{"formula": "tetragonal FeCo₅Li₂", "sg": "#139", "case": "uniaxial strain ∥ [100]: -0.8%", "xc": "DFT-PBEsol", "magnetic moment per atom [μB/atom]": 1.25}
{"formula": "cubic ScIrCoSi", "sg": "#216", "xc": "PET-OMat-S (machine-learned potential)", "incompressibility [GPa]": 185}
{"formula": "Ti2CoVSi2", "sg": "R3m", "xc": "LAK", "DOS near EF (about ±0.2 eV) [states/eV per atom]": 0.282, "degree of spin polarisation around EF [%]": -30.26, "highest spin magnetic moment among all atomic sites [μ_B]": 1.792}
{"formula": "monoclinic NbNO₂F₆", "sg": "#12", "xc": "LDA+U", "computed Eg [eV]": 3.36}
{"formula": "monoclinic CdGePAs", "sg": "#7", "xc": "PET-OMAD-S (machine-learned potential)", "Voigt–Reuss–Hill shear modulus [GPa]": 30.08, "E_VRH [GPa]": 78.23, "frequency of the highest optical mode at Γ in the computed cell [cm-1]": 360.1, "energy relative to the Cc ordering [meV per atom]": 2.244, "Poisson's ratio (Hill)": 0.300, "isotropic aggregate VP [km s⁻¹]": 4.528}
{"formula": "tetragonal CsRb₂ReO₄", "sg": "#112", "xc": "DFT-r2SCAN", "energy relative to the I4̄ ordering [meV per atom]": 3.716}
{"formula": "cubic Cu₃SbS₄", "sg": "#215", "case": "P4̄2m ordered phase", "xc": "BLYP", "remark": "doubtful: it includes the strain energy of another functional's geometry", "energy relative to the P4̄3m ordering [meV per atom]": -0.667}
{"formula": "MnCo2Al3", "sg": "P4/mmm", "xc": "vdW-DF-cx", "remark": "doubtful: it includes the strain energy of another functional's geometry", "formation energy per atom [eV atom⁻¹]": -0.49}